Computed values

formula; space group; case; method; remark; result
TiSe2; P63mc; -1.6% biaxial strain in the (0001) plane; HSE06+D3(BJ); -; "electronic DOS in a window of about ±0.2 eV centered on the Fermi energy 0.222 states/eV per atom; ΔE vs. the undeformed cell 5.117 meV/atom; mean in-plane stress (negative in compression) -2.688 GPa"
WTiS₂Se₂; P6̄m2, No. 187; -; LDA; -; electronic DOS in a window of about ±0.2 eV centered on the Fermi energy 0.215 states/eV per atom
Hf3VC4; I4/mmm; on the lattice of Hf3TaC4; LDA; -; electronic DOS in a window of about ±0.2 eV centered on the Fermi energy 0.383 states/eV per atom
Mg-Al-Sn compound Mg₄AlSn; P4/mmm, No. 123; -; MS-B86bl; -; electronic DOS in a window of about ±0.2 eV centered on the Fermi energy 0.343 states/eV per atom
tantalum selenide (Ta₂Se); P4/nmm, No. 129; ε_[110] = -0.8%, uniaxial; LDA; -; electronic DOS in a window of about ±0.2 eV centered on the Fermi energy 0.670 states/eV per atom
Ir-Cu compound Ir₄Cu₃; R3, No. 146; pressure: 20 GPa; optB86b-vdW; -; electronic DOS in a window of about ±0.2 eV centered on the Fermi energy 0.904 states/eV per atom
calcium gold silicide (CaAuSi); P4/nmm, No. 129; lattice parameters set to CaRhSi values; SCAN; -; electronic DOS in a window of about ±0.2 eV centered on the Fermi energy 0.450 states/eV per atom
NiSi; Immm; -; HISS; doubtful: it relaxed to a cell whose proportions differ from the given one's by over 8%; "electronic DOS in a window of about ±0.2 eV centered on the Fermi energy 0.237 states/eV per atom; Fermi-surface average of vF 7.680 10⁵ m/s"